{"compound": "clean RuO2(110)", "system": "ordered monolayer of the sulfonic acid C8H18O3S (R-SO3H → RSO3* + H*, R = octyl, H* on a surface anion), packing density 2.55 molecules/nm², 1 per supercell", "method": "optB88-vdW on rev-vdW-DF2 geometries", "remark": "not checked against measurements; r2SCAN+rVV10's magnetism here may be an artefact; noisy by about 0.05 eV", "work function of the uncoated surface [eV]": 5.75}
{"compound": "clean Ir(111) single-crystal surface", "system": "ordered monolayer of the amine C4H11N (R-NH2 → RNH2*, R = butyl), packing density 5.24 molecules/nm², 1 per supercell", "method": "rev-vdW-DF2", "remark": "not checked against measurements", "work function of the uncoated surface [eV]": 5.79}
{"compound": "bare Al(111)", "system": "ordered monolayer of the amine C6H7N (R-NH2 → RNH2*, R = phenyl), 4.84 molecules per nm², 2 per cell", "method": "BEEF-vdW on rev-vdW-DF2 geometries", "remark": "not checked against measurements", "work function of the uncoated surface [eV]": 4.28}